DFT results

ωB97M-V//r2SCAN+rVV10 predicts that the etch step *Ga + *OH + HF(g) + H2O(g) → *Ga-F + H2O(g) + H2O(g) (HF turning OH into H2O, with H2O as the proton's relay) on GaAs(110), with one OH on each top Ga and one H on each top As (1.35 nm² cell) (remark: not checked against measurements; a better way to the gas may need less; the surface is metastable, as it has a lower form) has an overall activation energy with desorption included, taken as the largest climb from any state to a later one of 1.41 eV.
ωB97M-V//PBE0-D3(BJ) gives the gas-phase reaction SnMe3(NEtMe) → SnMe2(NEtMe) + Me a BDE_298 of 280.2 kJ/mol, a Gibbs energy change on reaction at 298 K and 1 bar of 232 kJ/mol, a Gibbs energy change on reaction at 500 K and 1 bar of 199 kJ/mol and a Gibbs energy change on reaction at 700 K and 1 bar of 166 kJ/mol.
rev-vdW-DF2 predicts that the surface reaction CH₂CCH₂(ads) + O(ads) → CH₂CCH(ads) + OH(ads) on Mo(111) (remark: this method missed its lab check) has an E_a relative to separately adsorbed reactants of 1.04 eV.
HSE06-D3(BJ)//r2SCAN+rVV10 with a ωB97M-V cluster correction gives the etch step (*Ge)GeF3 + HCl(g) → *GeH + GeClF3(g) (HCl breaking the last Ge-Ge back bond; once the site has reacted with 2 HF) on Ge(100)-(2×1), with one H on each dimer atom (1.28 nm² cell) (remark: not checked against measurements; a better way to the gas may need less; may include the relief of strain in an etched pit; other bonds change too) an E_des of the gaseous product of 0.43 eV.
r2SCAN + Boltzmann transport with a constant relaxation time predicts that Li₅In₄ [P3̄m1, #164] (r²SCAN geometry) (remark: this method missed its lab check on Hall coefficients for a constant mean free path) has an ordinary Hall effect (OHE) coefficient in a weak a-axis magnetic field at 295 K (negative for electrons) of 4.15 ×10⁻¹⁰ m³/C, an ordinary part of the weak-field Hall coefficient at 295 K for H//c (R_H < 0 if electron-like) of 7.62 ×10⁻¹⁰ m³/C and an orientationally averaged weak-field ordinary Hall coefficient at 295 K of 5.30 ×10⁻¹⁰ m³/C.
harmonic transition-state theory on RPBE//rev-vdW-DF2 predicts that the reaction CH2C(C)CH2* + O* → CH2C(C)CH* + OH* on Ru(10-15) has a log₁₀(k_1/s⁻¹), forward step, per site with θ = 1 for each adsorbed reactant, T = 200 °C of -8.3, a log₁₀(k_1/s⁻¹), forward step, per site with θ = 1 for each adsorbed reactant, T = 300 °C of -4.5, a log₁₀(k_1/s⁻¹), forward step, per site with θ = 1 for each adsorbed reactant, T = 400 °C of -1.9 and a log10 of the reverse rate coefficient in s⁻¹ per surface site at 300 °C, for unit coverages of the reacting species of 3.1.
B3LYP-D4/C-PCM predicts that the first intermediate in the aqueous cleavage of the P-O bond of PH(O)(OCH2CH3)-OCH2CH3 by acid hydrolysis with H3O⁺ (3 further explicit waters, etchant at 1 mol/L, associative path; at this point: adduct) has an interatomic distance r(P-O) for the bond to the departing group of 1.611 Å.
r2SCAN gives a Zn atom (bonded to 4 O; 3.27 Å from the defect) at interstitial H (charge -1; as H on metal; nearest metals Zn at 1.6 Å, Zn at 1.7 Å, In at 2.7 Å, Zn at 2.7 Å and In at 2.8 Å) in amorphous In-Zn oxide (In:Zn = 1:3) (remark: not checked against measurements; a learned potential made the glass; usually not the lowest form at this charge; without the cell's charged background, about 0.2 eV higher per unit of positive charge; with the core hole its sign may differ) a Zn 1s BE shift (initial state only) vs. mean Zn BE of the defect-free film of 0.46 eV and a ΔE_B(Zn 1s, initial state) with respect to the same site in the defect-free cell of 0.04 eV.
HSE06 gives missing O atom with H added, near the boundary of amorphous HfO₂ on amorphous InGaZnO₄ (0.0 Å into the a-HfO₂ from interface 1) (remark: one site in one model) a M_tot (spin) for charge state +1 of 0.00 Bohr magnetons, a closest-neighbor bond length of the H atom, to Zn, charge state +1 of 1.677 Å and a net atomic charge on the H atom from IAO population analysis, charge state +1 of -0.37 e.
HSE06 ΔSCF on r2SCAN+rVV10 geometries predicts that a surface O atom (bonded to 2 Si, and to Al of the adsorbate; 1.5 Å below the adsorbate-free surface's top heavy atom) beside intact adsorbed AlMe3 on amorphous SiO₂ with 4.1 Si-CH₃ groups/nm² (surface coverage 0.69 nm⁻²) (remark: its lab check passed, but had no case like this; one small patch, and a learned potential made the glass; at best metastable, as a reacted form is lower) has an O 1s binding energy (referenced to the vacuum level of the adsorbate-free surface, calibrated to one measured line) of 537.80 eV and an O 1s core-level shift with respect to the substrate line of 0.52 eV.
scalar-relativistic r2SCAN predicts that a single gas-phase pair of neutral Rh and W atoms (lowest state identified, spin-unrestricted SCF) (remark: spin-contaminated, so the true ground state's may differ) has a number of spin-up minus spin-down electrons with the atoms 0.8 Å apart of 3.
HSE06 gives N on O's site in HfSiO4 [I41/amd] (charge +2, spin 1/2, about C1 symmetry, nucleus: O with 1 N at 1.41 Å, 1 Si at 1.77 Å and 2 Hf at 2.46 to 2.49 Å, 1.41 Å from the atom with the most spin) (remark: a lower, rearranged state exists) a ¹⁷O A-tensor eigenvalue of smallest magnitude of 1.13 MHz, a ¹⁷O A-tensor eigenvalue of intermediate magnitude of -3.45 MHz, an oxygen-17 hyperfine interaction tensor eigenvalue farthest from zero of -44.0 MHz and a core contribution to the ¹⁷O Fermi contact term of 8.25 MHz.